Calculated properties

Al1 In1 O3 (Cmc2_1) by HSE06+D3(BJ) => wavenumber of the lowest-lying optical phonon at the Brillouin zone centre (negative if imaginary) 81.66 cm^-1
As2 Ge1 Sn1 (Cm) by MACE-MPA-0+D3(BJ) (machine-learned potential) => bulk modulus K 41 GPa
tribarium diantimonide (P-3m1) by DFT-r2SCAN => volume 44.9 Å^3/atom
Br2 Cd1 Cl1 Na1 (P2_1/m) by r2SCAN+D3(BJ)-ATM => volume 27.3 Å^3/atom
Cd1 K1 Rb1 Te2 (I-4m2) by WC => electron band mass 0.11 mₑ
Al4 N3 P1 (P3m1) by DFT-PBEsol => unit cell dimension a 3.266 angstrom, unit-cell edge length c 10.81 angstrom, mass per unit volume 3.009 g/cm3, mean nearest-neighbour distance 1.948 angstrom
S3 Te2 Zn5 (C2) by DFT-PBEsol => formation energy per atom -0.62 eV/atom
Cu1 Mo5 Nb1 Pt1 (Pmm2) by r2SCAN+SOC => D(E) averaged from about 0.2 eV below to about 0.2 eV above E_F 1.004 states/eV per atom
Al1 B2 Ga1 N4 (Pm), +1.5% isotropic strain within the (010) plane by DFT (LDA) => volume 8.2 Å^3/atom
Cl2 F2 In1 K1 (P4/mmm) by DFT-r2SCAN => hole effective mass (harmonic mean over directions) 0.861 mₑ, median optical transition energy 10.76 eV
B3 aluminum monophosphide by AFQMC => cohesion energy 4.310 eV/atom [lab value: cohesive energy 198 kcal/mol, or 4.29 eV per atom (zincblende)]
Al1 Lu1 O8 Ta2 (Imm2) by CAM-B3LYP => calculated minimum vertical band gap 7.612 eV
Ge3 Si2 Sn1 (P3m1) by GFN1-xTB (tight binding) => shear modulus (VRH average) 30.86 GPa, Young's modulus E in the Hill approximation 80.72 GPa, stiffness matrix element C11 113.8 GPa, stiffness matrix element C12 50.11 GPa, stiffness matrix element C13 42.15 GPa, stiffness matrix element C33 134.0 GPa
Cd3 Mg1 S1 Te3 (Cm) by DFT-HSE06 => average distance from Te to its 4 nearest neighbors 2.823 angstrom, average distance from S to its 4 nearest neighbors 2.557 angstrom
monoclinic SiAs (C2/m), at 1.5 GPa by r2SCAN+D3(BJ) => volume 21.5 Å^3/atom
Co3 Ru1 Y2 (R-3m) by DFT-r2SCAN (remark: without LO-TO splitting) => maximum zone-center phonon frequency (no LO-TO splitting) 260 cm^-1
TiMo2 (Cmcm) by DFT-PBEsol => D(E) averaged from about 0.2 eV below to about 0.2 eV above E_F 0.865 states/eV per atom, shear modulus (VRH average) 76.83 GPa, Young's modulus E in the Hill approximation 206.1 GPa, direction-averaged Drude plasma frequency 6.009 eV, orientation-averaged ρλ product 7.336 10⁻¹⁶ Ω m², ν (Hill average) 0.342
La3Fe2RuCo6 (C2/m) by DFT-PBEsol (remark: doubtful: it relaxed to a cell whose proportions differ from the given one's by over 8%) => formation energy per atom 0.01 eV/atom
N2 Sc1 Zr1 (P4/mmm) by optPBE-vdW => volume 11.9 Å^3/atom
Al1 Ga2 In1 Sb4 (P-42m), +1% isotropic strain within the (001) plane by CAM-B3LYP => volume 30.7 Å^3/atom
Cd2 Pd1 (P-3m1) by vdW-DF3-opt2 (remark: without LO-TO splitting) => maximum zone-center phonon frequency (no LO-TO splitting) 172 cm^-1
Cu2 Mg1 S2 (R-3m) by DFT-r2SCAN => formation energy per atom -0.73 eV/atom
Ga3 In2 Sb5 (I-4m2) by DFT-PBEsol => formation energy per atom -0.09 eV/atom
Cd5SSe4 (I-4m2) by Stillinger-Weber (force field) => bulk modulus K 55 GPa